Computed values

Task: estimate the GGA-PBEsol result for yttrium-doped HfO2, monoclinic P21/c polymorph, 6.25% cation-site substitution, 1.56% of O sites vacant as compensation (coherent with the (111) plane of the polar phase at +1% biaxial strain, in its own most stable orientation, one SQS supercell (Hf30Y2O63)) (remark: not checked against measurements).
Answer: mean strain-clamped static permittivity, electronic plus ionic 19.0, static κ normal to the film at fixed strain, with the long axis about 55° and the 2-fold axis about 55° off the film normal and the normal in the obtuse angle 20.0, ⟨ε∞⟩ 5.07, lowest principal clamped static permittivity ε^S 16.4, intermediate principal value of the clamped static dielectric tensor 19.8 and highest principal static k value at fixed strain 20.8

Task: estimate the transition-state theory on HSE06-D3(BJ)//r²SCAN+rVV10 with a ωB97M-V cluster correction result for the reaction H2Se(g) → SeH* + H* (dissociative adsorption) at two bonded surface atoms (bare Si and bare Si) on otherwise hydrogen-terminated Si(110) surface (1.25 nm² supercell) (remark: r2SCAN+rVV10 missed its lab check on barriers).
Answer: lg(k/s⁻¹), adsorbed state → TS, at 400 °C 11.4, lg(k/s⁻¹), adsorbed state → TS, at 600 °C 11.7, lg(k/s⁻¹), adsorbed state → TS, at 800 °C 11.8 and lg(k/s⁻¹), adsorbed state → TS, at 1000 °C 12.0

Task: estimate the LAK on r²SCAN geometries result for a Ga atom (bonded to 4 O; 2.92 Å from the defect) at interstitial H (charge +1; as a hydroxyl; nearest metals Ga at 2.5 Å, Ga at 2.6 Å, Zn at 2.6 Å, In at 2.7 Å and Ga at 2.9 Å) in amorphous InGaZnO4 of low density (5.24 g/cm³) (remark: such values missed their lab check; a learned potential made the glass).
Answer: C_Q(⁷¹Ga) 17.1 MHz

Q: What does transition-state theory on optB88-vdW//r²SCAN+rVV10 give for tetrakis(dimethylamido)hafnium adsorbed on a full inhibitor layer of butanethiol (bound by BuSH + OH* → C4H9S* + H2O; 3.1 per nm²) on amorphous Ta2O5 surface with an OH density of 4.7 nm⁻² (surface cell area 1.27 nm²) (remark: not checked against measurements; one patch of a glass that a learned potential made; the slab has a lower form; with estimated vibrations)?
A: The Arrhenius E_des for intact molecular desorption at 250 °C is 1.40 eV, the log10 of the rate constant for non-dissociative desorption in s⁻¹ at 150 °C is 7.1, the log10 of the rate constant for non-dissociative desorption in s⁻¹ at 250 °C is 10.3 and the log10 of the rate constant for non-dissociative desorption in s⁻¹ at 350 °C is 12.4.

Q: What does transition-state theory with Eckart tunneling on PW6B95-D3(BJ)//ωB97X-D3(BJ) give for the gas-phase abstraction Ti(N(CH3)2)3Cp + H → Ti(CH3NCH2)(N(CH3)2)2Cp + H2 (remark: not checked against measurements)?
A: The log10 of the high-pressure-limit rate constant (cm³ molecule⁻¹ s⁻¹) at 100 °C is -10.9, the log10 of the high-pressure-limit rate constant (cm³ molecule⁻¹ s⁻¹) at 200 °C is -10.9, the log10 of the high-pressure-limit rate constant (cm³ molecule⁻¹ s⁻¹) at 300 °C is -10.9 and the log10 of the high-pressure-limit rate constant (cm³ molecule⁻¹ s⁻¹) at 400 °C is -10.8.

Task: estimate the HSE06-D3(BJ)//r²SCAN+rVV10 result for tetrakis(dimethylamido)titanium adsorbed on amorphous SiO2 surface with an OH density of 4.1 nm⁻² (surface cell area 1.45 nm²) (remark: not checked against measurements; one patch of a glass that a learned potential made; the slab has a lower form).
Answer: adsorption energy for molecular (undissociated) adsorption, negative if favorable -1.28 eV

Task: estimate the optB88-vdW//rev-vdW-DF2 result for the reaction C2H6* → 2 CH3* on Si-terminated tetragonal WSi2(112) (remark: not checked against measurements).
Answer: reaction energy with each species adsorbed separately -1.35 eV

Q: What does r²SCAN+rVV10 give for Ruddlesden-Popper Sr2TiO4 ((001) film at -3% biaxial strain, space group Cmce, the ideal Ruddlesden-Popper cell's axes a ≤ b) (remark: not checked against measurements)?
A: The lattice parameter along the a axis is 3.760 Å, the cell length b is 3.760 Å, the lattice constant c is 12.872 Å, the Vf.u. is 90.97 Å³ and the avg. ∠M–X–M (X = anion linking MX₆ octahedra) is 169.5 degrees.